CaY2F8 [Fmm2]
functional: r2SCAN
average Ca Bader charge: 1.69 e
average Y Bader charge: 2.42 e
average F Bader charge: -0.82 e

hexagonal Ba2Sr3Bi3 [P6_3/mcm, #193]
functional: r2SCAN+rVV10
absolute value of eQV_zz/h at the strontium nucleus: 41.0 MHz
Sr NQR frequency ν_NQR (highest line): 6.72 MHz
principal component of the electric field gradient at the bismuth site: 15.6 ×10²¹ V/m²
EFG asymmetry parameter η at the Bi site: 0.95
absolute value of eQV_zz/h at the bismuth nucleus: 159 MHz
Bi NQR frequency ν_NQR (highest line): 24.5 MHz

Hf2Zr2Pd [C2/m]
functional: r2SCAN
electronic density of states at the Fermi level N(E_F): 0.91 per eV per atom

Rb2CaSnBr6 [P21/c]
functional: r2SCAN+rVV10
mean atoms-in-molecules (AIM) basin volume for Rb: 28.9 Å³
mean atoms-in-molecules (AIM) basin volume for Ca: 13.7 Å³
mean atoms-in-molecules (AIM) basin volume for Sn: 23.0 Å³
mean atoms-in-molecules (AIM) basin volume for Br: 42.1 Å³

trigonal LiAc(SO4)2 [P-3m1, #164]
functional: r2SCAN
Ac 6d orbital occupancy per atom: 1.0
normalized first moment of the occupied Ac 6d projected density of states about the VBM: -3.85 eV
Ac 5f orbital occupancy per atom: 0.4
normalized first moment of the occupied Ac 5f projected density of states about the VBM: -3.20 eV
S 3p orbital occupancy per atom: 1.2
normalized first moment of the occupied S 3p projected density of states about the VBM: -6.22 eV

tetragonal Na2ZnSiTe4 [I-42m, #121]
functional: r2SCAN+rVV10
density-of-states mass of conduction electrons: 0.28 mₑ
conduction band effective density of states N_c at 300 K: 3.7e+18 cm⁻³
gap to the next-higher conduction band: 2.40 eV
hole mass: 0.57 mₑ
DOS effective mass m*_DOS (holes): 1.7 mₑ
hole effective density of states (Nv) at 300 K: 5.6e+19 cm⁻³

monoclinic Ba2LaCu5S6 [C2/m, #12]
functional: r2SCAN
average Ba Bader charge: 1.47 e
average La Bader charge: 1.84 e
average Cu Bader charge: 0.41 e
average S Bader charge: -1.14 e

monoclinic C11H12O2S2 [P2_1, #4]
functional: r2SCAN+rVV10
mean atoms-in-molecules (AIM) basin volume for C: 10.7 Å³
mean atoms-in-molecules (AIM) basin volume for H: 6.3 Å³
mean atoms-in-molecules (AIM) basin volume for O: 17.7 Å³
mean atoms-in-molecules (AIM) basin volume for S: 16.2 Å³